First-principles data

| Formula | Case | Functional | Remark | Result |
|---|---|---|---|---|
| gaseous TaHF | name: fluorohydridotantalum | r2SCAN-D4//ωB97X-D3(BJ) | not checked against measurements; a ground state's spin is unsure | ionisation energy (vertical) 7.91 eV; ionization energy (adiabatic) 7.56 eV; vertical electron affinity (VEA) 0.88 eV; adiabatic electron affinity 0.87 eV |
| clean W(110) | reaction Hf(NEtMe)4 → C12H31HfN4* + H* (by C-H scission; Hf(NEtMe)4 = tetrakis(ethylmethylamido)hafnium) at a full inhibitor layer of butanethiol (bound by BuSH → C4H9* + S* + ½ H2; 2.7 per nm²), cell footprint 1.48 nm², gas pressure set to 10 Pa | transition-state theory on r2SCAN+rVV10 | not checked against measurements; a product has no bond to the surface, and might desorb; the inhibitors move aside, over an unknown barrier; with estimated vibrations | base-10 logarithm of the reverse rate coefficient in s⁻¹ at 250 °C 9.6 |